DFT results

formula & space group & case & method & remark & result \\
\hline
YInGaSb3 & C2/m, no. 12 & - & LAK & - & DOS near EF (about ±0.4 eV) 0.453 states/eV per atom \\
Mn2CoNi & Pmmm, no. 47 & +2.25% isotropic strain within the (100) plane & GGA-PBEsol & - & DOS near EF (about ±0.4 eV) 1.296 states/eV per atom; spin polarization around the Fermi energy -21.39 %; maximum spin magnetic moment on a single atom 2.733 μB \\
LaTi2AlO6 & Pmn2_1, no. 31 & - & GGA-PBEsol & - & DOS near EF (about ±0.4 eV) 0.381 states/eV per atom; spin polarization around the Fermi energy 67.97 %; maximum spin magnetic moment on a single atom 0.771 μB \\
Au10CdSn & C2, no. 5 & -1.5% isotropic strain within the (001) plane & GGA-PBEsol & - & DOS near EF (about ±0.4 eV) 0.319 states/eV per atom; strain energy 3.315 meV per atom; mean in-plane stress σ∥ (positive = tensile) -1.702 GPa \\
Co3Ni2Si10 & C2/m, no. 12 & -1.5% isotropic strain within the (001) plane & GGA-PBEsol & - & DOS near EF (about ±0.4 eV) 0.196 states/eV per atom; strain energy 5.608 meV per atom; mean in-plane stress σ∥ (positive = tensile) -4.768 GPa \\
RuCo2PtSi8 & P4/mmm & - & SCAN & - & DOS near EF (about ±0.4 eV) 0.278 states/eV per atom \\
Hf3SnSe8 & P-3m1, no. 164 & - & PBE+D3(BJ) & - & DOS near EF (about ±0.4 eV) 0.176 states/eV per atom \\
HfVO4 & Pc, no. 7 & - & GGA-PBEsol & doubtful & DOS near EF (about ±0.4 eV) 0.420 states/eV per atom; spin polarization around the Fermi energy 95.70 % \\
NbWO5 & Pmc2_1, no. 26 & - & r²SCAN & - & DOS near EF (about ±0.4 eV) 0.283 states/eV per atom \\
Ga4Al2N3As3 & P3m1, no. 156 & -3% isotropic strain within the (0001) plane & LDA & - & DOS near EF (about ±0.4 eV) 0.140 states/eV per atom; strain energy 17.39 meV per atom; mean in-plane stress σ∥ (positive = tensile) -5.700 GPa \\
Ti3WGe8 & Amm2 & - & r²SCAN & - & DOS near EF (about ±0.4 eV) 0.521 states/eV per atom \\
Ba2LaCu2TlO7 & Pmm2, no. 25 & [001] axis strained uniaxially by +1% & r²SCAN & doubtful & DOS near EF (about ±0.4 eV) 0.135 states/eV per atom \\
Hf2WSiO8 & I-4m2 & - & r²SCAN & doubtful: a missing or small moment may come from starting with too little spin, or none & DOS near EF (about ±0.4 eV) 0.418 states/eV per atom \\
HgSe2 & Pa-3, no. 205 & - & rSCAN & - & DOS near EF (about ±0.4 eV) 0.168 states/eV per atom \\
TaNb5C6 & P-6, no. 174 & fixed TaNb5N6 cell & GGA-PBEsol & - & DOS near EF (about ±0.4 eV) 0.574 states/eV per atom \\
MnFe2Pd4Ni5 & Pmm2, no. 25 & - & LDA & - & DOS near EF (about ±0.4 eV) 1.870 states/eV per atom; spin polarization around the Fermi energy -9.95 %; maximum spin magnetic moment on a single atom 3.002 μB \\
Cu2FeSe3 & P-6m2, no. 187 & - & GGA-PBE & not the ground state & DOS near EF (about ±0.4 eV) 0.682 states/eV per atom; spin polarization around the Fermi energy -52.95 %; maximum spin magnetic moment on a single atom 2.858 μB \\
HfZr2N3 & C2/m & - & GGA-PBEsol & - & DOS near EF (about ±0.4 eV) 0.299 states/eV per atom; relative energy taking the C2/m atomic ordering with 44% unlike-species pairs as zero -0.095 meV per atom \\
TaNb3Co8 & P3m1 & spins alternating (11-20) planes & vdW-DF & - & DOS near EF (about ±0.4 eV) 1.486 states/eV per atom; maximum spin magnetic moment on a single atom 0.008 μB \\
HfWO4 & Pc, no. 7 & - & GGA-PBE & - & DOS near EF (about ±0.4 eV) 0.339 states/eV per atom \\
CaMgCo2Al8 & Cmmm, no. 65 & +2% isotropic strain within the (001) plane & LDA & - & DOS near EF (about ±0.4 eV) 0.278 states/eV per atom; strain energy 5.534 meV per atom; mean in-plane stress σ∥ (positive = tensile) 2.572 GPa \\
Nb2Mo2SSe7 & P3m1 & - & LDA & - & DOS near EF (about ±0.4 eV) 0.392 states/eV per atom \\
ScBN2 & Amm2, no. 38 & - & r²SCAN & - & DOS near EF (about ±0.4 eV) 0.031 states/eV per atom \\
Ir5Sn7 & I4mm & -1.5% uniaxial strain along [001] & PW91 & doubtful & DOS near EF (about ±0.4 eV) 0.374 states/eV per atom \\